According to r2SCAN+rVV10, Rb3NdDy2S6 [C2/m] has a mean electron effective mass of 0.55 electron masses.